Task: estimate the LAK on r2SCAN geometries result for an H atom (neighbours Zn at 1.74 Å (which has 4 O); nearest O at 2.22 and 2.39 Å) with the most spin in its sphere at interstitial H (charge 0; as H on metal; nearest metals Zn at 1.7 Å, Zn at 2.3 Å, Zn at 2.9 Å, Ga at 3.1 Å and In at 3.4 Å) in a-InGaZnO4 at a low density of 5.24 g/cm³ (remark: a learned potential made the glass; this form is never the stable one in HSE06).
Answer: isotropic part of the ¹H hyperfine tensor 1043 MHz, principal value of A(¹H) with the smallest magnitude 1041 MHz, intermediate-magnitude principal value of the ¹H hyperfine tensor 1044 MHz and ¹H hyperfine interaction along the principal axis of strongest coupling 1045 MHz